Calculated properties

- reactant complex of the gas-phase abstraction Rh(EtCp)(CO)2 + OH → Rh(cyclo[C(CH2CH2)CHCHCHCH])(CO)2 + H2O, doublet: ωB97X-D3(BJ) r(C–H) of the scissile bond 1.10 Å, C-H MBO (bond broken on reaction) 0.97, d(O–H) for the bond formed by the reaction 2.50 Å, O–H Mayer BO (bond made in the reaction) 0.00
- the gas-phase abstraction Nb((CH3)3CN)(N(CH3)2)3 + OH → Nb(CH3C(CH2)(CH3)N)(N(CH3)2)3 + H2O: ωB97X-D3(BJ) bond length r(C–H) (reactant 1, reacting bond) 1.10 Å, C-H Mayer BO (reacting bond, reactant 1) 0.96, q(Nb) (Hirshfeld, reactant 1) 0.78 e, Hirshfeld partial charge on C at the reaction center of the first reactant -0.12 e
- the transition state of the gas-phase abstraction Ti(CH3)Cl3 + O → Ti(CH2)Cl3 + OH, triplet path: ωB97X-D3(BJ) breaking C–H bond length 1.29 Å, Mayer bond order of the breaking C–H bond 0.51, r(O–H) for the bond being formed 1.23 Å, Mayer bond order of the incipient O···H bond 0.48
- the gas-phase abstraction Co(Me-amd)2 + H → Co(CH3NC(CH2)NCH3)(Me-amd) + H2, Me-amd: N,N'-dimethylacetamidinate: ωB97X-D3(BJ) bond length r(C–H) (reactant 1, reacting bond) 1.10 Å, C-H Mayer BO (reacting bond, reactant 1) 0.94, q(Co) (Hirshfeld, reactant 1) 0.37 e, Hirshfeld partial charge on C at the reaction center of the first reactant -0.11 e
- reactant complex of the gas-phase abstraction Rh(EtCp)(chd) + OH → Rh(cyclo[C(CH2CH2)CHCHCHCH])(chd) + H2O, doublet; chd: 1,3-cyclohexadiene: ωB97X-D3(BJ) r(C–H) of the scissile bond 1.10 Å, C-H MBO (bond broken on reaction) 0.96, d(O–H) for the bond formed by the reaction 2.48 Å, O–H Mayer BO (bond made in the reaction) 0.00
- Ru(PF3)4···CH4 precursor complex on the gas-phase oxidative-addition pathway to RuH(CH3)(PF3)4, singlet: ωB97X-D3(BJ) r(C–H) of the scissile bond 1.13 Å, C-H MBO (bond broken on reaction) 0.85, d(Ru–C) for the bond formed by the reaction 2.72 Å, Ru–C Mayer BO (bond made in the reaction) 0.21, d(Ru–H) for the bond formed by the reaction 2.03 Å, Ru–H Mayer BO (bond made in the reaction) 0.16
- reactant complex (RC) for the abstraction Nb(CH3)3Cl2(g) + CH3(g) → Nb(CH2)(CH3)2Cl2(g) + CH4(g), doublet: ωB97X-D3(BJ) r(C–H) of the scissile bond 1.10 Å, C-H MBO (bond broken on reaction) 0.92, d(C–H) for the bond formed by the reaction 2.84 Å, C–H Mayer BO (bond made in the reaction) 0.00
- gas-phase abstraction Si(CH3)3(N(CH3)2) + CF3 → Si(CH2)(CH3)2(N(CH3)2) + CHF3: ωB97X-D3(BJ) length of the new carbon–hydrogen bond in the second reaction product 1.10 Å, Mayer bond index for the C-H bond formed in the second product 0.99, Hirshfeld charge on C in the second product 0.21 e
- product complex of the gas-phase abstraction Ti(N(CH3)2)2Cl2 + OH → Ti(CH3NCH2)(N(CH3)2)Cl2 + H2O, doublet: ωB97X-D3(BJ) r(C–H) of the scissile bond 5.39 Å, C-H MBO (bond broken on reaction) 0.00, d(O–H) for the bond formed by the reaction 0.97 Å, O–H Mayer BO (bond made in the reaction) 0.94
- transition state of the gas-phase abstraction Ir(acac)(cod) + CH3 → Ir(cyclo[CH2CH2CHCHCH2CHCHCH])(acac) + CH4, doublet path; acac: acetylacetonate, cod: 1,5-cyclooctadiene: ωB97X-D3(BJ) breaking C–H bond length 1.28 Å, Mayer bond order of the breaking C–H bond 0.55, r(C–H) for the bond being formed 1.43 Å, Mayer bond order of the incipient C···H bond 0.49
- the transition state of the gas-phase abstraction Pt(CH3)2(cod) + O → Pt(CH2)(CH3)(cod) + OH, triplet path; cod: 1,5-cyclooctadiene: ωB97X-D3(BJ) breaking C–H bond length 1.29 Å, Mayer bond order of the breaking C–H bond 0.56, r(O–H) for the bond being formed 1.25 Å, Mayer bond order of the incipient O···H bond 0.43
- reaction of Ir(EtCp)(CO)2 with NH2 in the gas phase to form Ir(cyclo[C(CH2CH2)CHCHCHCH])(CO)2 + NH3: ωB97X-D3(BJ) bond length r(C–H) (reactant 1, reacting bond) 1.10 Å, C-H Mayer BO (reacting bond, reactant 1) 0.97, q(Ir) (Hirshfeld, reactant 1) 0.04 e, Hirshfeld partial charge on C at the reaction center of the first reactant -0.12 e
- the transition state of the gas-phase abstraction Ta(CH3)3Cl2 + OH → Ta(CH2)(CH3)2Cl2 + H2O, doublet path: ωB97X-D3(BJ) breaking C–H bond length 1.36 Å, Mayer bond order of the breaking C–H bond 0.48, r(O–H) for the bond being formed 1.26 Å, Mayer bond order of the incipient O···H bond 0.43
- reactant complex of the gas-phase abstraction Hf(N(CH3)2)3Cp + H → Hf(CH3NCH2)(N(CH3)2)2Cp + H2, doublet: ωB97X-D3(BJ) r(C–H) of the scissile bond 1.10 Å, C-H MBO (bond broken on reaction) 0.93, internuclear distance R(H–H) of the bond created by the reaction 2.66 Å, H–H Mayer bond order (bond formed in the reaction) 0.00
- B(CH2)(CH3)2 + CH4 abstraction channel of the gas-phase B(CH3)3 + CH3 reaction: ωB97X-D3(BJ) bond length r(C–H) (reactant 1, reacting bond) 1.11 Å, C-H Mayer BO (reacting bond, reactant 1) 0.91, Hirshfeld partial charge on C at the reaction center of the first reactant -0.22 e
- the gas-phase abstraction Mo((CH3)3CN)2(N(CH3)2)2 + H → Mo((CH3)3CN)2(CH3NCH2)(N(CH3)2) + H2: ωB97X-D3(BJ) bond length r(C–H) (reactant 1, reacting bond) 1.10 Å, C-H Mayer BO (reacting bond, reactant 1) 0.95, q(Mo) (Hirshfeld, reactant 1) 0.76 e, Hirshfeld partial charge on C at the reaction center of the first reactant -0.07 e
- gas-phase abstraction reaction between Co(acac)2 and OH producing Co(CH3C(O)CHC(CH2)O)(acac) plus H2O, acac: acetylacetonate: ωB97X-D3(BJ) bond length r(C–H) (reactant 1, reacting bond) 1.10 Å, C-H Mayer BO (reacting bond, reactant 1) 0.95, q(Co) (Hirshfeld, reactant 1) 0.43 e, Hirshfeld partial charge on C at the reaction center of the first reactant -0.12 e
- the transition state of the gas-phase abstraction Ni(EtCp)2 + CH3 → Ni(cyclo[C(CHCH3)CHCHCHCH])(EtCp) + CH4, doublet path: ωB97X-D3(BJ) (remark: spin-contaminated) breaking C–H bond length 1.25 Å, Mayer bond order of the breaking C–H bond 0.60, r(C–H) for the bond being formed 1.48 Å, Mayer bond order of the incipient C···H bond 0.45
- transition state for the gas-phase abstraction reaction Ga(C2H5)3 + CF3 → Ga(CH3CH)(C2H5)2 + CHF3, doublet path: ωB97X-D3(BJ) breaking C–H bond length 1.26 Å, Mayer bond order of the breaking C–H bond 0.61, r(C–H) for the bond being formed 1.47 Å, Mayer bond order of the incipient C···H bond 0.39